DFT results

1. Si in Fd-3m, cubic, uniaxial deformation normal to the (111) planes, Poisson effect suppressed: r²SCAN bond length d of the most stretched Si–Si pair at a tensile strain of 0% 2.356 Å, bond length d of the most stretched Si–Si pair at a tensile strain of 1.2% 2.375 Å, bond length d of the most stretched Si–Si pair at a tensile strain of 3% 2.406 Å, bond length d of the most stretched Si–Si pair at a tensile strain of 6% 2.463 Å, bond length d of the most stretched Si–Si pair at a tensile strain of 9% 2.527 Å, bond length d of the most stretched Si–Si pair at a tensile strain of 12% 2.600 Å
2. amorphous indium-zinc oxide (1:3 In:Zn), O atom (bonded to 1 In and 3 Zn; 2.80 Å from the defect) at interstitial H (charge +1; as a hydroxyl; nearest metals Zn at 2.3 Å, Zn at 2.3 Å, Zn at 2.5 Å, Zn at 2.5 Å and In at 2.6 Å): HSE06 on r2SCAN geometries (remark: such values missed their lab check; a learned potential made the glass; the sign means little, as η is near 1) ¹⁷O quadrupolar coupling constant C_Q 1.49 MHz
3. α-cristobalite SiO2(101) terminated by 4.9 non-geminal single silanol groups per nm², reaction O-HfBr3* + NH3 → O-HfBr2(NH2)* + HBr (co-reactant's ligand exchange; following O-H* + HfBr4 → O-HfBr3* + HBr; the grafted Hf is bonded to one O and one OH of the surface), A = 1.63 nm² per surface cell: transition-state theory on ωB97M-V//r2SCAN+rVV10 (remark: r2SCAN+rVV10 missed its lab check on barriers; the products lie above the transition state) log10(rate/s⁻¹) per free site from the gas at 1 Torr, 300 °C -4.8, log10(rate/s⁻¹) per free site from the gas at 1 Torr, 400 °C -3.9, log10[k(100 °C)/s⁻¹], starting from the adsorbed state -12.5, log10[k(200 °C)/s⁻¹], starting from the adsorbed state -7.3, log10[k(300 °C)/s⁻¹], starting from the adsorbed state -3.8, log10[k(400 °C)/s⁻¹], starting from the adsorbed state -1.4
4. RuH2* → RuH* + H* on Ru/Si-terminated RuSi(110) with the CsCl structure: r2SCAN+rVV10//rev-vdW-DF2 (remark: the same calculation in rev-vdW-DF2 missed its lab check) E_TS − E_IS, with the adsorbed reactant as initial state 0.55 eV
5. *BBB → *B2 + *B on the Al/Sc-terminated Al3Sc(111) facet: harmonic transition-state theory on rev-vdW-DF2 (remark: this method missed its lab check on barriers; the surface itself rearranges; an adsorbed atom has sunk below the surface) 300 °C reverse rate constant per site at unit coverages, log10(k/s⁻¹) -2.7
6. a-InGaZnO (In:Ga:Zn = 10:1:1), 10 O atoms (those within 4 Å of the defect) at an O vacancy (charge 0; the missing O was bonded to 3 In; nearest metals In at 1.4 Å, In at 2.1 Å, In at 2.2 Å, In at 3.2 Å and In at 3.6 Å): r²SCAN (remark: not checked against measurements; a learned potential made the glass) average initial-state O 1s core-level binding energy shift relative to the same atoms in the defect-free structure -0.01 eV
7. HfZrO4 in Pc, Y on Hf's site next to a vacancy of O, polar orthorhombic phase, Hf and Zr in alternate (001) planes, charge +1, on the O site with 2 Hf at 2.04 to 2.13 Å and 1 Zr at 2.17 Å, atom: Zr with 6 O at 2.01 to 2.18 Å, 2.4 Å from the defect: r2SCAN ΔSCF (remark: such values missed their lab check, which had only other elements) Zr 3d binding energy shift with respect to the pristine bulk 0.16 eV, Zr 3d initial-state CLS vs. defect-free bulk 0.17 eV, core-hole screening component of the zirconium 3d XPS chemical shift vs. the defect-free crystal -0.01 eV
8. fluorinated monoclinic HfO2(001), with 7.6 bridging F per nm², recoil ejection of O from the surface, T = 0 K, cell area A = 1.06 nm², E_recoil = 12.16 eV, outward and ⊥ surface, O bound to 3 substrate Hf atoms, height −1.71 Å relative to the topmost atom, single trajectory: r2SCAN molecular dynamics kinetic energy of the oxygen atom's motion normal to the surface at 45.47 fs into the trajectory 1.58 eV, kinetic energy of the oxygen atom's motion normal to the surface at 58.73 fs into the trajectory 1.05 eV, kinetic energy of the oxygen atom's motion normal to the surface at 74.39 fs into the trajectory 0.77 eV
9. gas-phase oxidative addition Ir(EtCp) + NH3 → IrH(EtCp)(NH2): transition-state theory with Eckart tunneling on PBE0-D3(BJ)//ωB97X-D3(BJ) (remark: the same calculation in ωB97M-V missed its lab check on rates; in ωB97M-V at 300 °C it's limited by collisions, so only an upper bound; needs a change of spin, so may be far slower; overstated, as the saddle lies below the reactants; may be far slower at low pressure; strong spin-orbit coupling is left out) log10 of the high-pressure-limit rate constant (cm³ molecule⁻¹ s⁻¹) for the triplet pathway at 100 °C -9.3, log10 of the high-pressure-limit rate constant (cm³ molecule⁻¹ s⁻¹) for the triplet pathway at 200 °C -9.2, log10 of the high-pressure-limit rate constant (cm³ molecule⁻¹ s⁻¹) for the triplet pathway at 300 °C -9.2, log10 of the high-pressure-limit rate constant (cm³ molecule⁻¹ s⁻¹) for the triplet pathway at 400 °C -9.2
10. the gas-phase dissociative ionization e⁻ + GeF3Cl → GeF3 + Cl⁺ + 2 e⁻: CCSD(T)//ωB97X-D3(BJ) (remark: not checked against measurements) thermodynamic energy threshold E_thr at 0 K 16.98 eV
11. Ruddlesden-Popper-type Sr4Ti3O10, stress-free, space group Cmce, the ideal Ruddlesden-Popper cell's axes a ≤ b: PBEsol (remark: not checked against measurements) mean bridging-anion bond angle between neighbouring octahedra 176.5 degrees
12. 4H-SiC in P6_3mc, hexagonal, interstitial tantalum atom (Ta(i)): HSE06 (remark: a lower state may be missing; spin-orbit coupling matters here, and is left out; less sure for a partly filled d or f shell; a charge may not be stable; the host's gap may be too narrow; this method missed its lab check) (3+/4+) thermodynamic transition level above the valence band edge 0.26 eV, (3+/4+) thermodynamic transition level below the conduction band edge 2.88 eV
13. single gas-phase pair of neutral Mn and Tl atoms, lowest-lying state found, measured from the free-atom dissociation limit: scalar-relativistic MP2 (remark: not checked against measurements; lacks spin-orbit coupling, which matters here) interaction potential at an internuclear distance of 1.6 Å 17.55 eV, interaction potential at an internuclear distance of 1.8 Å 8.104 eV, interaction potential at an internuclear distance of 2 Å 3.733 eV, interaction potential at an internuclear distance of 2.2 Å 1.621 eV, interaction potential at an internuclear distance of 2.4 Å 0.561 eV, interaction potential at an internuclear distance of 2.6 Å 0.075 eV
14. bare, unpassivated (110) RuAl, C atom (in C2H5; bonded to 3 H and C, and to Ru of the surface; one of 2 alike) of reacted GaEt3 (split into C2H5Ga (on Al and Ru) and 2 × C2H5 (on Ru)), areal coverage of 1.00 per square nanometer: r2SCAN ΔSCF on r2SCAN+rVV10 geometries (remark: not checked against measurements; other products may be lower) C 1s core-level shift vs. C bonded to 3 H and C in gaseous TEGa (adsorbate-free surface work function added) -0.30 eV, initial-state part of the C 1s shift (relative to C bonded to 3 H and C in gaseous GaEt3, after adding the adsorbate-free surface's work function) 2.49 eV, final-state (screening) part of the C 1s shift (relative to C bonded to 3 H and C in gaseous GaEt3, after adding the adsorbate-free surface's work function) -2.79 eV
15. wurtzite GaN with Ca on 8.33% of the cation sites and Hf on 8.33% of the cation sites, (0001) film at -2% biaxial strain, one quasi-random Ga40Ca4Hf4N48 cell: PBEsol (remark: not checked against measurements) c-axis longitudinal acoustic velocity with piezoelectric stiffening 7.14 km/s
16. Al(N(CH3)2)2(Me-amd) on Al/Ni-terminated NiAl(110), Me-amd: N,N'-dimethylacetamidinate: rev-vdW-DF2 (remark: this method missed its lab check on binding energies) free energy of adsorption with harmonic vibrational contributions at 200 °C and 10 Pa -0.34 eV, free energy of adsorption with harmonic vibrational contributions at 300 °C and 10 Pa 0.06 eV, free energy of adsorption with harmonic vibrational contributions at 400 °C and 10 Pa 0.45 eV
17. gaseous ScF, name: scandium monofluoride: ωB97X-D3(BJ) zero-point energy 0.043 eV, vibrational constant ω_e 690 cm^-1
18. Cu2O(100) with 5.6 bridging OH per nm² (a model of copper's native oxide), reaction Hf(NMe2)4 → Hf(NMe2)3* + NMe2* (Hf(NMe2)4 = tetrakis(dimethylamido)hafnium) at a full inhibitor layer of 3-hexyne (bound by hexyne + H* → C6H11*; 2.8 per nm²), 1.43 nm² cell: r2SCAN+rVV10 (remark: not checked against measurements; a higher saddle may lie on the way; an unconfirmed saddle) transition-state energy relative to the separated reactants 1.57 eV, ΔE‡ (from the adsorbed state) 2.16 eV
19. amorphous In-Ga-Zn oxide (In:Ga:Zn = 1:1:2), O atom (bonded to 3 In and 1 Zn; 2.93 Å from the defect) at interstitial H (charge -1; as H on metal; nearest metals Zn at 1.7 Å, Zn at 1.9 Å, In at 2.2 Å, Zn at 2.7 Å and Ga at 3.5 Å): LAK on r2SCAN geometries (remark: such values missed their lab check; a learned potential made the glass; usually not the lowest form at this charge) ¹⁷O quadrupolar coupling constant C_Q 3.29 MHz
20. single Mg atom inserted into an amorphous SiCN:H network with 39 at.% H, charge +2, Fermi level at the gap centre, ⟨lowest-energy site⟩ averaged over the simulation cells: DD-PBE0 on r2SCAN geometries (remark: not checked against measurements; the glass is a bond-switching model; the glass settled further in some cells) solution energy relative to a free Mg atom -0.34 eV
21. wurtzite GaN, antisite gallium on the nitrogen sublattice (GaN), +1 charge state, S = 3/2, near-C3v symmetry: HSE06 total gallium spin population 2.00 electrons, total nitrogen spin population 1.01 electrons
22. GeCl3(OH)(aq) + H2O = GeCl3(OH)2⁻ + H⁺: LC-ωPBE-D3(BJ)/SMD//B3LYP-D4 with no outer waters and a literature proton hydration energy (remark: the same calculation in ωB97M-V/SMD missed its lab check; the method's mean absolute error on like measurements is 4.1 log units) acidity constant pK_a at 25 °C 2.1
23. amorphous-phase GaF3, reaction Ga* + F* + CH4(g) → Ga(CH3)* + HF(g) at a top Ga atom (originally bonded to 5 F), surface area of 1.39 nm² per cell: HSE06-D3(BJ)//r2SCAN+rVV10 (remark: not checked against measurements; one site of one small amorphous model) ΔE_uptake of the ligand 0.29 eV
24. single gas-phase pair of neutral Rb and Pd atoms, lowest-lying state found, central collision (b = 0), energy in the centre-of-mass frame: scalar-relativistic Hartree-Fock (remark: not checked against measurements) classical turning point at 1000 eV 0.666 Å, classical turning point at 3000 eV 0.4718 Å
25. a-InGaZnO (In:Ga:Zn = 1:1:4), Zn atom (bonded to 4 O; 3.97 Å from the defect) at an O vacancy holding one H (charge -1; as H on metal; the missing O was bonded to 1 In, 1 Ga and 2 Zn; nearest metals Zn at 1.6 Å, In at 1.6 Å, Zn at 2.1 Å, Zn at 2.4 Å and Ga at 2.9 Å): r²SCAN (remark: such values missed their lab check; a learned potential made the glass; it may ionize in a larger cell; metals trap two of the electrons, and in HSE06 such forms are almost never as stable as charge +1; the sign means little, as η is near 1) electric quadrupole interaction constant C_Q(⁶⁷Zn) 30.4 MHz, electric field gradient asymmetry parameter 1
26. CCHCCHCHCC* → CCHCHCCHC* + C* on Ru(0001): harmonic transition-state theory on optB88-vdW//rev-vdW-DF2 (remark: the same calculation in rev-vdW-DF2 missed its lab check on barriers) log10 k_fwd (s⁻¹) at 200 °C 1.0, log10 k_fwd (s⁻¹) at 300 °C 3.1, log10 k_fwd (s⁻¹) at 400 °C 4.6, 300 °C reverse rate constant per site at unit coverages, log10(k/s⁻¹) -2.8
27. amorphous In-Ga-Zn oxide (In:Ga:Zn = 2:2:1), O atom (bonded to 2 Ga and 1 Zn at 1.82 to 1.99 Å), defect-free, quenched sample 2: LAK on r2SCAN geometries (remark: such values missed their lab check; a learned potential made the glass) ¹⁷O quadrupolar coupling constant C_Q 4.87 MHz
28. Langmuir–Hinshelwood step MoF6* + H* → MoF5* + HF* on the (110) surface of Mo precovered with 10.7 H per nm², in-plane cell area 1.12 nm²: optB88-vdW//rev-vdW-DF2 (remark: the same calculation in rev-vdW-DF2 missed its lab check on clean surfaces' barriers; a bond is so stretched that an adsorbate may be little more than its pieces; an adsorbed state may be short-lived; a ligand has nearly left the adsorbed molecule) activation energy E_a (reference: reactants adsorbed separately) 1.34 eV
29. amorphous Si3N4 with 4.3 NH2 and 4.3 NH per 100 Å² of surface, reaction [C5H7O2]* + MoOF4 → F* + [C5H7O2]MoOF3 at a full inhibitor layer of acetylacetone (enol) (bound by Hacac + NH2* → C5H7O2* + NH3; 3.4 per nm²), lateral cell area 1.16 nm², under 10 Pa of gas: transition-state theory on HSE06-D3(BJ)//r2SCAN+rVV10 (remark: not checked against measurements; its edge-sharing tetrahedra may be unusually reactive; one patch of a glass that a learned potential made; the slab has a lower form; with estimated vibrations) log10 of the net rate per site in s⁻¹ at 250 °C, ignoring competing reactions -21.3, log10 of the net rate per site in s⁻¹ at 400 °C, ignoring competing reactions -16.3, log10 of the net rate per site in s⁻¹ at 550 °C, ignoring competing reactions -13.0
30. gaseous CH3CHF, name: 1-fluoroethyl radical: r2SCAN-D4//ωB97X-D3(BJ) adiabatic ionization energy 7.96 eV
31. second transition state in the aqueous cleavage of the Si-F bond of Si(OH)3-F by water (helped by H3PO4), 3 further explicit waters, etchant at 1 mol/L, associative path; at this point: H transfer: B3LYP-D4/C-PCM interatomic distance r(Si-F) for the bond to the departing group 1.705 Å, imaginary frequency magnitude 556 cm^-1
32. aqueous Si(GeH3)(OH)2-GeH3 + HF reaction (Si–Ge cleavage, SiGe cluster model), microsolvated by 3 extra waters, 1 mol/L etchant, associative route: r2SCAN-D4/SMD//B3LYP-D4 (remark: this method missed its lab check; in ωB97M-V/SMD it lies below a neighboring minimum, so is no barrier from that side) G(TS3, H transfer) − G(isolated reactants) at 25 °C 22.9 kJ mol⁻¹